Calculated properties

We ran r2SCAN molecular dynamics on the O primary knock-on atom (PKA) in hafnium oxide (HfO2) (baddeleyite-type P2_1/c (a < b < c, β = 99°), 4-fold coordinated by Hf, 192 atoms, T = 0 K, PKA direction ~3° from a bond line, directed away from the bonded atom, 43° from the direction toward a bonded neighbour, 129° from c, passing 0.9 Å from the O atom 3.7 Å ahead) and found that its highest kinetic energy reached by any atom except the primary knock-on atom after a recoil of 11.9 eV is 2.3 eV, its highest kinetic energy reached by any atom except the primary knock-on atom after a recoil of 14.3 eV is 2.6 eV, its highest kinetic energy reached by any atom except the primary knock-on atom after a recoil of 17.2 eV is 2.5 eV, its highest kinetic energy reached by any atom except the primary knock-on atom after a recoil of 20.6 eV is 1.8 eV, its highest kinetic energy reached by any atom except the primary knock-on atom after a recoil of 24.8 eV is 2.1 eV and its highest kinetic energy reached by any atom except the primary knock-on atom after a recoil of 29.7 eV is 2.2 eV.

When the Te primary knock-on atom (PKA) in Sb2Te3 (quintuple-layer tetradymite, 6 bonded Sb, 140 atoms at 0 K with the r2SCAN+rVV10 lattice, PKA direction roughly 3° from [10-10], 36° from pointing at a bonded neighbour, its line passing 1.9 Å from the Sb atom 2.6 Å ahead) is calculated with r2SCAN molecular dynamics, the highest kinetic energy reached by any atom except the primary knock-on atom after a recoil of 6.91 eV is 1.3 eV, the highest kinetic energy reached by any atom except the primary knock-on atom after a recoil of 9.95 eV is 1.9 eV, the highest kinetic energy reached by any atom except the primary knock-on atom after a recoil of 10.9 eV is 2.1 eV and the highest kinetic energy reached by any atom except the primary knock-on atom after a recoil of 11.9 eV is 2.3 eV.

We ran r2SCAN molecular dynamics on the Ga primary knock-on atom (PKA) in gallium phosphide (GaP) [F-43m, No. 216] (primary knock-on atom with 4 bonds to P, directed along [-1 -0.72 0.65], 11° from head-on with a bonded neighbor, aimed 0.5 Å wide of the P atom 2.3 Å ahead, 144-atom system at 0 K) and found that its highest kinetic energy reached by any atom except the primary knock-on atom after a recoil of 6.91 eV is 3.5 eV, its highest kinetic energy reached by any atom except the primary knock-on atom after a recoil of 8.29 eV is 4.3 eV, its highest kinetic energy reached by any atom except the primary knock-on atom after a recoil of 9.95 eV is 5.4 eV, its highest kinetic energy reached by any atom except the primary knock-on atom after a recoil of 11.9 eV is 6.6 eV, its highest kinetic energy reached by any atom except the primary knock-on atom after a recoil of 14.3 eV is 8.2 eV and its highest kinetic energy reached by any atom except the primary knock-on atom after a recoil of 15.7 eV is 9.1 eV.

We ran r2SCAN molecular dynamics on the As primary knock-on atom (PKA) in aluminum arsenide (AlAs) [F-43m, No. 216] (primary knock-on atom with 4 bonds to Al, directed along [1 0.08 0.09], 55° from head-on with a bonded neighbor, aimed 1.5 Å wide of the Al atom 4.5 Å ahead, 144-atom system at 0 K) and found that its highest kinetic energy reached by any atom except the primary knock-on atom after a recoil of 6.91 eV is 0.8 eV, its highest kinetic energy reached by any atom except the primary knock-on atom after a recoil of 8.29 eV is 1.6 eV, its highest kinetic energy reached by any atom except the primary knock-on atom after a recoil of 9.95 eV is 1.1 eV, its highest kinetic energy reached by any atom except the primary knock-on atom after a recoil of 11.9 eV is 0.9 eV, its highest kinetic energy reached by any atom except the primary knock-on atom after a recoil of 13.1 eV is 0.9 eV and its highest kinetic energy reached by any atom except the primary knock-on atom after a recoil of 14.3 eV is 0.7 eV.

We ran r2SCAN molecular dynamics on a recoiling B atom in BN [F-43m] (bonded to 4 N, 184-atom cell at 0 K, kicked about 3° off [110], 38° from pointing at a bonded neighbour, on a line that passes 0.1 Å from the B atom 2.5 Å ahead) and found that its highest kinetic energy reached by any atom except the primary knock-on atom after a recoil of 74 eV is 23.6 eV, its highest kinetic energy reached by any atom except the primary knock-on atom after a recoil of 81 eV is 27.0 eV and its highest kinetic energy reached by any atom except the primary knock-on atom after a recoil of 88.7 eV is 31.6 eV.